DFT results

r2SCAN's bands fitted to HSE06's (with spin-orbit coupling) gives spinel CdIn2Se4 (temperature: 600, bands: hse06, carriers: holes, doping: 19) an E_CBM − E_VBM of the bands used (HSE06+SOC) of 1.10 eV.
r²SCAN predicts that Li12Ca2La2Te3(10-14) in R-3m has a work function φ of 2.8 eV.
HSEsol gives PbBi2S4 in Pnma a calculated smallest valence-to-conduction band separation at the same k-point of 1.55 eV, a density of 7.32 g/cc and an energy above the lowest-energy combination of other phases of 2 meV atom⁻¹. Experimentally, it has a density of 7.04 g/cm³ (galenobismutite).
Meep, on r2SCAN+rVV10 with the gap of HSE06 gives As2O2S in P1 a wire-grid polarisation extinction ratio for 193 nm light of 53.4 dB and a transmission of the wire grid at 193 nm of 28 %.
r²SCAN predicts that Pd2Si in P-62m has a current spin polarisation (positive for majority spin) of 0.00 %, an ω_p,min over all directions of 4.19 eV, an ω_p (maximum over directions) of 4.94 eV, a ρλ figure of merit of 18.9 10⁻¹⁶ Ω m², a ρ × λ (best axis) of 14.7 10⁻¹⁶ Ω m² and a ρλ along the worst axis of 22.0 10⁻¹⁶ Ω m².
PBEsol, for the best-conducting or the mean polarisation predicts that K6AlO3 in P-1 (wavelength: 633, thickness: 10) has a lowest plasmon energy for the most conductive or the average polarisation of 2.25 eV.
a fit to the RPA's screening (on r2SCAN's bands) gives tetragonal perovskite RbTaO3 in P4mm an inverse screening length of 1.41 Å⁻¹.
Meep, on r2SCAN+U with the gap of HSE06 predicts that CdV2O6 in C2/m has a wire-grid polarisation extinction ratio for 248 nm light of 20.9 dB and a transmission of the wire grid at 248 nm of 51 %.
r²SCAN predicts that the (123) surface of GdAu3O6 in I41/a (remark: may be polar) has an E_surf of 1.2 J/m2.
r2SCAN+U gives CuCo2O4 in I41/amd a largest atomic magnetic moment of 0.67 μB, a magnetization of 0.00 T and an E(lowest non-FM order) − E(FM) of -17 meV per magnetic atom.
r2SCAN+rVV10 predicts that Ag8Os13Te26 in C2/m has a magnetization M of 0.0 μ_B/atom.
r²SCAN gives BaRhGeH in P4/nmm a root mean square Fermi velocity of 3.69 10⁵ m/s and an intermediate plasma frequency ω_p normalized to the smallest ω_p of 1.6.
r²SCAN gives HgAs2 in I4122 a magnetization M of 0.0 μ_B/atom.
r²SCAN gives BaPd5Sb4(310) in I-4 an E_surf of 0.5 J/m2.
DD-RSH-CAM with spin-orbit coupling gives Be2ZrGeN4 in I-42m a calculated energy band gap of 4.3 eV.
HSE predicts that 1T-SnSe2 in P-3m1 has a calculated smallest valence-to-conduction band separation at the same k-point of 1.63 eV. Measurements on it find a smallest direct gap of 1.62 eV (CdI2 type (C6), direct transition, optical absorption).
r2SCAN+rVV10 predicts that Sr5Ta4O15(01-12) in P-3m1 has an E_surf of 1.4 J/m2.
r2SCAN+rVV10 predicts that CdSnAsP in I212121 has a shear modulus G of 28 GPa and a Young's modulus (Y) of 73 GPa.
r²SCAN gives SiC(10-12) in P-3m1 (remark: may be polar) an E_surf of 3.1 J/m2. Experiment gives SiC (hexagonal, P63mc) a mean surface energy of 3 J/m².
r²SCAN predicts that BaYbHf2O6 in Pmn21 has a volume per atom of 14 Å³/atom.
r2SCAN+rVV10 predicts that RbBaSb in P63/mmc has a formation energy from the elements of -1.0 eV per atom.
r²SCAN predicts that NaCl-type ZrP has a magnetization M of 0.0 μ_B/atom.
r²SCAN gives Ti11Ge4Si in I422 (remark: the magnetic order is undecided) a largest atomic magnetic moment of 0.43 μB, a magnetization of 0.00 T, an abs(P(E_F)) of 0.00 % and an E(lowest non-FM order) − E(FM) of -1 meV per magnetic atom.
r2SCAN+rVV10 gives RaPtH3 in I4/mmm a formation energy from the elements of -0.6 eV per atom.
vdW-DF-cx gives ordered W1.5Mo1.5S10 in Pm a calculated energy band gap of 1.0 eV.
r²SCAN gives BaSrMgMoO6 in F-43m a magnetization M of 0.0 μ_B/atom.
r²SCAN predicts that Co7As in P-6m2 has a magnetization M of 1.5 μ_B/atom.
r²SCAN predicts that YbPt2AuB in P4mm (remark: the magnetic order is undecided) has a largest atomic magnetic moment of 0.23 μB, a magnetization of 0.00 T, an abs(P(E_F)) of 0.00 % and an E(lowest non-FM order) − E(FM) of -1 meV per magnetic atom.
r²SCAN gives the (010) surface of M-YTaO4 in C2/c a VBM depth below vacuum of 7.9 eV.
r²SCAN predicts that SmBiAl2Mo2O12 in P21 has a shear modulus G of 96 GPa and a Young's modulus (Y) of 241 GPa.
r²SCAN gives Pb2TeF2(112) in I4/mmm an E_surf of 0.3 J/m2.
HSE gives Cs4RbInPb8 in R-3m a calculated energy band gap of 0.7 eV.